DFT results

vitreous GeS2, reaction Ge-S + NH3 → Ge-NH2 + H-S of one molecule with one Ge-S bond, breaking one 2.15 Å bond, chosen for its low saddle-point energy, between an attacked Ge with 3 S ligands and a leaving S linking 2 Ge at an angle of 105° by transition-state theory on r²SCAN+rVV10 (remark: not checked against measurements; a learned potential made the glass; may be several orders of magnitude too high; the highest of 2 saddles; no tunnelling or back reaction) -> log10(k/s⁻¹) at 25 °C, with the molecule already next to the bond -12.8, decadic logarithm of the rate in s⁻¹, normalised per bond, with the dissolved molecules in equilibrium with 1 bar of gas at 25 °C -12.8
vitreous HfSiO4, reaction Hf-O + CH3OH → Hf-OCH3 + H-O of one molecule with one Hf-O bond, scission of a representative 2.02 Å bond, with 6 O around the attacked hafnium and 3 Hf around the leaving oxygen, whose other bonds lie 113° and 147° from it by transition-state theory on r²SCAN+rVV10 (remark: not checked against measurements; a learned potential made the glass; other bonds change too; the search is unsure in glasses with a metal; includes the molecule's move from another atom, where it may react more easily; the attacked bond doesn't fully break; no tunnelling or back reaction) -> log10(k/s⁻¹) at 400 °C, with the molecule already next to the bond 7.6, log10(k/s⁻¹) at 900 °C, with the molecule already next to the bond 9.9
vitreous TiSi2O6, reaction Ti-O + NH3 → Ti-NH2 + H-O of one molecule with one Ti-O bond, r(Ti–O) = 1.82 Å, θ(Ti–O–Si) = 140°, one bond selected for low ETS, attacked Ti CN = 6 (O), leaving O CN = 1 (Si) + 1 (Ti) by transition-state theory on r²SCAN+rVV10 (remark: not checked against measurements; a learned potential made the glass; other bonds change too; may be several orders of magnitude too high; the search is unsure in glasses with a metal; includes the molecule's move from another atom, where it may react more easily; the attacked bond doesn't fully break; no tunnelling or back reaction) -> log10(k/s⁻¹) at 25 °C, with the molecule already next to the bond -5.2
vitreous TiO2, reaction Ti-O + CH3OH → Ti-OCH3 + H-O of one molecule with one Ti-O bond, breaking one 2.08 Å bond, chosen for its low saddle-point energy, between an attacked Ti with 5 O ligands and a leaving O linking 2 Ti at an angle of 143° by transition-state theory on r²SCAN+rVV10 (remark: not checked against measurements; a learned potential made the glass; other bonds change too; may be several orders of magnitude too high; the search is unsure in glasses with a metal; the attacked bond doesn't fully break; no tunnelling or back reaction) -> log10(k/s⁻¹) at 25 °C, with the molecule already next to the bond 11.3, decadic logarithm of the rate in s⁻¹, normalised per bond, with the dissolved molecules in equilibrium with 1 bar of gas at 25 °C 2.3
amorphous SrTiO3, reaction Sr-O + H2 → Sr-H + H-O of one molecule with one Sr-O bond, at one 2.55 Å bond picked for a low transition state, with the attacked Sr bonded to 8 O, and the leaving O to 2 Ti and 2 Sr at angles of 99°, 118° and 155° to the bond by transition-state theory on r²SCAN+rVV10 (remark: not checked against measurements; a learned potential made the glass; other bonds change too; the search is unsure in glasses with a metal; reducing the cations instead may be far more favourable; the attacked bond doesn't fully break; no tunnelling or back reaction) -> log10(k/s⁻¹) at 400 °C, with the molecule already next to the bond 12.3, decadic logarithm of the rate in s⁻¹, normalised per bond, with the dissolved molecules in equilibrium with 1 bar of gas at 400 °C 2.7, log10(k/s⁻¹) at 900 °C, with the molecule already next to the bond 12.5, decadic logarithm of the rate in s⁻¹, normalised per bond, with the dissolved molecules in equilibrium with 1 bar of gas at 900 °C 4.3
vitreous CaMgSi2O6, reaction Si-O + HF → Si-F + H-O of one molecule with one Si-O bond, for a representative 1.67 Å bond between the Si under attack (bound to 4 O) and the leaving-group O (bound to 2 Si and 1 Ca, at 88° and 111° to the bond) by transition-state theory on r²SCAN+rVV10 (remark: not checked against measurements; a learned potential made the glass; other bonds change too; may be several orders of magnitude too high; the search is unsure in glasses with a metal; includes the molecule's move from another atom, where it may react more easily; rough, as the saddle's unstable mode wasn't resolved; no tunnelling or back reaction) -> log10(k/s⁻¹) at 25 °C, with the molecule already next to the bond -8.7
vitreous Al2SiO5, reaction Al-O + H2 → Al-H + H-O of one molecule with one Al-O bond, one scissile bond of 1.92 Å selected for a low-lying transition state, with 5 O around the target Al and 3 Al around the leaving O, whose other bonds are at 124° and 127° to it by transition-state theory on r²SCAN+rVV10 (remark: not checked against measurements; a learned potential made the glass; may be several orders of magnitude too high; the search is unsure in glasses with a metal; no tunnelling or back reaction) -> log10(k/s⁻¹) at 25 °C, with the molecule already next to the bond -2.7, decadic logarithm of the rate in s⁻¹, normalised per bond, with the dissolved molecules in equilibrium with 1 bar of gas at 25 °C -5.9
boron ingress at the (100) face of copper, B areal density 1.7 nm⁻², from the energetically preferred site in the top 2.15 Å to that 2.15–4.3 Å below the surface by RPBE + harmonic transition-state theory on rescaled rev-vdW-DF2 geometries and vibrations (remark: not checked against measurements; a host atom moved far off its site; metastable, as a structure with a displaced host atom lies lower; a whole plane shifted sideways, so it may depend on the slab's size) -> log10 of the rate coefficient in 1/s at 200 °C 4.7, log10 of the rate coefficient in 1/s at 300 °C 6.1, log10 of the rate coefficient in 1/s at 400 °C 7.1